Task: estimate the HSE06 result for Ir on the Zr site in tetragonal zirconium dioxide (remark: spin-orbit coupling matters here, and is left out; less sure for a partly filled d or f shell; the host's gap may be too narrow).
Answer: transition level above valence band (+6/+2) 1.33 eV, transition level below conduction band (+6/+2) 4.41 eV, transition level above valence band (+2/+1) 1.71 eV, transition level below conduction band (+2/+1) 4.03 eV, transition level above valence band (+1/0) 2.22 eV and transition level below conduction band (+1/0) 3.52 eV

Q: What does PBE0-D3(BJ)//ωB97X-D3(BJ) give for the gas-phase ion-pair formation e⁻ + Ga(acac)2 → Ga(acac)⁺ + acac⁻ + e⁻ (acac: acetylacetonato) (remark: not checked against measurements)?
A: The thermochemical threshold energy at 0 K is 7.12 eV.

Q: What does r2SCAN give for an O atom (bonded to 1 In and 2 Ga; 3.69 Å from the defect) at interstitial H (charge -1; as a hydroxyl; nearest metals Ga at 2.4 Å, Ga at 2.5 Å, Ga at 2.9 Å, In at 3.1 Å and Ga at 3.3 Å) in amorphous In-Ga-Zn oxide (In:Ga:Zn = 1:4:1) (remark: not checked against measurements; a learned potential made the glass; metals trap two of the electrons, and in HSE06 such forms are almost never as stable as charge +1; without the cell's charged background, about 0.2 eV higher per unit of positive charge; with the core hole its sign may differ)?
A: The initial-state O 1s binding-energy shift (relative to its element's mean in the defect-free film) is 0.26 eV and the initial-state O 1s binding-energy shift (relative to the same atom without the defect) is -0.01 eV.

Q: What does rev-vdW-DF2 give for an adlayer of chd on Ru(0001) (1.59 nm² cell, chd: 1,3-cyclohexadiene) (remark: lies above a mixture of thinner and denser layers in rev-vdW-DF2)?
A: The work function (3.1 per nm²) is 3.46 eV and the mean Bader charge per adsorbate (3.1 per nm²) is -0.41 e.

Q: What does binary-encounter-Bethe (BEB) theory on Hartree-Fock orbitals with an ωB97M-V threshold give for gaseous InH2(OEt) (name: ethoxodihydridoindium) (remark: not checked against measurements)?
A: The total electron-impact ionization cross section at 70 eV is 12.0 Å², the total electron-impact ionization cross section at 100 eV is 11.9 Å², the total electron-impact ionization cross section at 200 eV is 9.76 Å², the total electron-impact ionization cross section at 500 eV is 5.95 Å² and the total electron-impact ionization cross section at 1000 eV is 3.67 Å².

Task: estimate the r2SCAN + transition-state theory with r2SCAN vibrations result for the Al adatom on Al/Sc-terminated L12 Al3Sc(111) (ideal cut) (remark: this method missed its lab check on pure metals' adatoms).
Answer: log10 of the defect's own diffusion coefficient in cm²/s at 300 °C -9.1, log10 of the surface mass-transport diffusivity δD in cm³/s at 100 °C (stoichiometric crystal) -25.6, log10 of the surface mass-transport diffusivity δD in cm³/s at 300 °C (stoichiometric crystal) -20.4 and log10 of the surface mass-transport diffusivity δD in cm³/s at 400 °C (stoichiometric crystal) -18.9

Q: What does CCSD(T)//ωB97X-D3(BJ) give for gaseous Fe(PF3) (name: (trifluorophosphine)iron) (remark: not checked against measurements; a ground state's spin is unsure)?
A: The vertical ionization energy is 6.72 eV and the adiabatic ionization energy is 6.58 eV.

Task: estimate the r2SCAN+rVV10//rev-vdW-DF2 result for the reaction Co(tmeda)Cl2* + SiCl3* → Co(tmeda)Cl* + SiCl4* on Co/Si-terminated CoSi(100) (tmeda: tetramethylethylenediamine) (remark: this method puts whole depositions too far uphill; the energy of spin polarization is rev-vdW-DF2's; the slab's lower magnetic state isn't used).
Answer: reaction energy (each species adsorbed separately) 1.47 eV

Task: estimate the HISS result for substitutional W on an In site with added H near the amorphous HfO2/amorphous In3GaZn2O8 interface (3.0 Å into the amorphous In3GaZn2O8 from interface 1) (remark: one site in one model; a metastable level in HSE06; the glass itself may hold the carrier; the same calculation in HSE06 missed its lab check).
Answer: transition level above valence band of amorphous In3GaZn2O8 (+2/+1) 2.64 eV

Q: What does rev-vdW-DF2//r2SCAN+rVV10 give for the reaction O-H* + SiH3Cl → O-SiH3* + HCl on methyl-terminated amorphous SiO2 with residual OH (2.8 Si-CH3 and 1.4 OH per nm²), a model of SiOCH (1.45 nm² cell) (remark: not checked against measurements; one patch of a glass that a learned potential made; the slab may have a lower form)?
A: The reaction energy (from the separated reactants to the adsorbed products) is -0.39 eV, the reaction energy (from the separated reactants to the separated products) is -0.16 eV and the desorption energy of the gaseous product is 0.23 eV.

Q: What does B2GP-PLYP-D3(BJ)//ωB97X-D3(BJ) give for the gas-phase dissociative ionization e⁻ + CoCp(CO)(NH3) → CoCp(CO) + NH3⁺ + 2 e⁻ (remark: not checked against measurements; a ground state's spin is unsure; spin-contaminated)?
A: The thermochemical threshold energy at 0 K is 9.89 eV.

Q: What does B2GP-PLYP-D3(BJ)//ωB97X-D3(BJ) give for the gas-phase dissociative ionization e⁻ + WO2Me → W(O)Me⁺ + O + 2 e⁻ (remark: not checked against measurements)?
A: The thermochemical threshold energy at 0 K is 15.02 eV.

Task: estimate the r2SCAN+rVV10 result for the reaction Cu(CO)2* + I* → Cu vacancy + CuI(CO)2(g) at a top Cu atom (originally bonded to 3 I) on CuI(110) slab (1.52 nm² cell) (remark: not checked against measurements; a state may be metastable; includes a rearrangement of the surface; the vacancy's form may be peculiar to r2SCAN+rVV10).
Answer: desorption energy of the etch product 2.33 eV

Task: estimate the transition-state theory on r2SCAN+rVV10 result for the reaction SiHCl* → SiCl* + H* (decomposition of an adsorbed fragment; the group's H moves to a surface Si atom that is two bonds from its site) bridging the two atoms of one dimer (Si and Si) on Si(001)-(2×1) with no spectator adsorbates around the reaction site (2.36 nm² cell) (remark: this method missed its lab check on barriers; the path was followed in a higher electronic state).
Answer: log10 of the rate constant of crossing the barrier in s⁻¹ (400 °C) 6.2, log10 of the rate constant of crossing the barrier in s⁻¹ (600 °C) 7.8, log10 of the rate constant of crossing the barrier in s⁻¹ (800 °C) 8.8 and log10 of the rate constant of crossing the barrier in s⁻¹ (1000 °C) 9.5

Task: estimate the CCSD(T)//PBE0-D3(BJ) result for the gas-phase reaction InMe(OMe)2 → In(OMe)2 + Me (remark: not checked against measurements).
Answer: bond dissociation enthalpy at 298 K 261.0 kJ/mol

Task: estimate the PBEsol ΔSCF on r2SCAN+rVV10 geometries result for a surface Si atom (bonded to 4 Co and 3 Si; 1.4 Å below the surface's top heavy atom; one of 9 alike) of pristine CoSi2(111) terminated by a complete Si–Co–Si triple layer (remark: its lab check passed, but had no case like this).
Answer: core-level Si 2p3/2 binding energy (from the Fermi level, calibrated to one measured line) 99.41 eV and core-level Si 2p3/2 binding-energy shift (relative to the substrate's own line) -0.16 eV

Q: What does RPBE//r2SCAN+rVV10 give for the reaction H(g) → H(surface) on initially bare Rh(111), after adsorbing 1.3 H per nm² (0.75 nm² cell) (remark: r2SCAN+rVV10 missed its lab check; its electronic state is in doubt; r2SCAN+rVV10's magnetism here may be an artefact)?
A: The mean reaction energy (from zero up to this coverage) is -2.65 eV.

Q: What does transition-state theory on optB88-vdW//r2SCAN+rVV10 (no better than guessing on published processes) give for the initial uptake of MoF6 after the inhibitor aniline (100 Pa; a full layer wherever it stays) on bare W(110) against amorphous Si3N4 having 4.3 NH2 and 4.3 NH sites per nm² (precursor at 10 Pa) (remark: r2SCAN+rVV10 missed its lab check on sticking probabilities; first steps on ideal surfaces, not a film's selectivity; one patch of a glass that a learned potential made; the limits are for a further step that takes 1 s or no time; the slab has a lower form; this approach missed its lab check on selectivity; uptake on W(110) may be too high)?
A: The lower limit of log10 of the uptake rate on W(110) over that on Si3N4 (550 °C) is 1.4 and the upper limit of log10 of the uptake rate on W(110) over that on Si3N4 (550 °C) is 2.4.

Task: estimate the rev-vdW-DF2//r2SCAN+rVV10 result for the etch step CF3I(g) → CF2 (on 1 N) + F (on 1 Si) + I (on 1 Si) (CF3I breaking its C-I bond) on clean β-Si3N4(0001) surface (1.50 nm² cell) (remark: not checked against measurements; the surface is metastable, as it has a lower form).
Answer: adsorption energy before reaction (negative if bound) -1.20 eV and reaction energy (from the separated reactants to the product) -4.73 eV

Task: estimate the r2SCAN+rVV10 result for a Ga dangling bond with two Sb and one O back-bond near the Al2O3/Ga-terminated GaSb(001) interface (0.2 Å into the GaSb from interface 1, the upper cation-terminated (001) face of GaSb against Al2O3, total charge 0, reaction: Ga• + H2 → Ga-H + H) (remark: one path at one site in one model; the released atom ends up bonded, not free; not checked against measurements).
Answer: energy of the initial state relative to the neutral dangling bond alone and H2 in the gas 0.10 eV, energy of the transition state relative to the neutral dangling bond alone and H2 in the gas 1.34 eV and reaction energy from separated reactants to separated products 1.70 eV

Task: estimate the RPBE//rev-vdW-DF2 result for CC(O)CHCO* dissociation into CHC(C)O* and CO* on Mo(111) (remark: not checked against measurements).
Answer: reaction energy (each species adsorbed separately) -0.10 eV

Q: What does LDA on r2SCAN+rVV10 geometries give for Si in place of Al at the 180° domain wall on (11-20) in wurtzite AlN (the armchair inversion boundary, charge +1, one defect per 107 Å² of wall, wall moving held flat) (remark: not checked against measurements)?
A: The barrier for the same area of wall without the defect is 1.946 eV.

Q: What does PBEsol ΔSCF on r2SCAN+rVV10 geometries give for a B atom (bonded to 3 Br, and to 3 Cu of the surface) of intact adsorbed BBr3 on pristine Cu(111) (coverage 1.14 per nm²) (remark: its lab check passed, but had no case like this; at best metastable, as a reacted form is lower)?
A: The core-level B 1s binding energy (from the Fermi level, calibrated to one measured line) is 191.59 eV.

Q: What does r2SCAN-D4//ωB97X-D3(BJ) give for the gas-phase dissociative ionization e⁻ + BH2(NMe3) → BH(NMe3) + H⁺ + 2 e⁻ (remark: not checked against measurements; a ground state's spin is unsure)?
A: The thermochemical threshold energy at 0 K is 18.01 eV.

Task: estimate the LAK on r2SCAN geometries result for an O atom (bonded to 1 In and 2 Ga; 2.68 Å from the defect) at interstitial H (charge -1; as H on metal; nearest metals In at 1.8 Å, Ga at 1.9 Å, Ga at 2.5 Å, Ga at 2.8 Å and In at 3.8 Å) in amorphous phase of InGaZnO4 (3 K/ps quench) (remark: such values missed their lab check; a learned potential made the glass; usually not the lowest form at this charge; includes a lasting rearrangement of the glass).
Answer: quadrupole coupling C_Q of ¹⁷O 4.83 MHz

Q: What does r2SCAN+rVV10 give for rutile TiO2 with 1 Al for Ti and 1 V for Ti in 16 formula units (lowest arrangement found, stress-free, space group Cm) (remark: not checked against measurements)?
A: The mean bond length of Ti is 1.945 Å, the shortest bond of Ti is 1.844 Å, the effective coordination number of Ti is 5.8, the largest displacement of Ti from its ideal site is 0.16 Å, the mean bond length of V is 1.820 Å and the shortest bond of V is 1.731 Å.

Task: estimate the r2SCAN+rVV10 result for polar orthorhombic (Pca21) Hf0.5Zr0.5O2 with La on 6.25% of the cation sites, Ce on 3.12% of the cation sites and compensating vacancies on 1.56% of the O sites (stress-free, one quasi-random Zr15Hf14La2CeO63 cell, single domain, axis 1 the long one and 3 along the polarization as counted from fluorite) (remark: not checked against measurements).
Answer: piezoelectric constant d33 -2.9 pm/V, piezoelectric constant d31 -1.6 pm/V, piezoelectric constant d32 -2.6 pm/V, piezoelectric constant d15 -2.6 pm/V, piezoelectric constant d24 8.0 pm/V and piezoelectric constant d33,f of a clamped film (along c) -4.27 pm/V

Task: estimate the optB88-vdW//r2SCAN+rVV10 result for the reaction [C2H5O]* + Hf(NMe2)4 → NMe2* + [C2H5O]Hf(NMe2)3 (Hf(NMe2)4 = tetrakis(dimethylamido)hafnium) at a full inhibitor layer of ethanol (bound by EtOH + OH* → C2H5O* + H2O; 3.4 per nm²), less one molecule per cell, on amorphous MoO3 with 4.1 OH/nm² (model of the native oxide on Mo) (1.46 nm² cell) (remark: not checked against measurements; one patch of a glass that a learned potential made).
Answer: reaction energy (from the separated reactants to the adsorbed products) -2.18 eV and reaction energy (from the separated reactants to the separated products) -0.78 eV

Task: estimate the HSE06 result for a Si dangling bond (backed by three Si) near the interface of ZrO2/SiO2 on Si(001) (0.7 Å into the Si from interface 4, the lower (001) face of Si against SiO2) (remark: one site in one model; one charge is only metastable; this method failed its lab check).
Answer: vertical level above valence band of Si (charge +1 to 0) 0.28 eV, relaxation energy after the vertical transition (charge +1 to 0) 0.34 eV and mass-weighted displacement ΔQ between the charge states (+1/0) 2.9 amu^½ Å

Q: What does r2SCAN ΔSCF on r2SCAN+rVV10 geometries give for a surface O atom (bonded to Hf, and to Hf of the adsorbate; accepting an H bond from O; level with the adsorbate-free surface's top heavy atom) beside the adsorbed product of the step O-Hf(NEtMe)3* → O-HfH(NEtMe)2* + MeN=CHMe (earlier: Hf(NEtMe)4 binds at O-H and loses NEtMe as HNEtMe) on hydroxylated monoclinic HfO2(-111), with 2.3 terminal OH and 2.3 bridging OH per nm² (coverage 0.76 per nm²) (remark: its lab check passed, but had no case like this; the product may have lower forms)?
A: The core-level O 1s binding energy (from the vacuum level of the adsorbate-free surface, calibrated to one measured line) is 535.11 eV, the core-level O 1s binding-energy shift (relative to the substrate's own line) is -0.09 eV, the initial-state part of the O 1s shift (relative to the substrate's own line) is -0.13 eV and the final-state (screening) part of the O 1s shift (relative to the substrate's own line) is 0.04 eV.

Q: What does B2GP-PLYP-D3(BJ)//ωB97X-D3(BJ) give for the gas-phase dissociative ionization e⁻ + RhCp(cod) → RhCp⁺ + cod + 2 e⁻ (cod: 1,5-cyclooctadiene) (remark: not checked against measurements)?
A: The thermochemical threshold energy at 0 K is 10.62 eV.

Q: What does r2SCAN give for the (41-52) twin boundary in WC-type WC (remark: not checked against measurements)?
A: The grain boundary energy is 3.919 J/m² and the excess volume per area is 0.23 Å.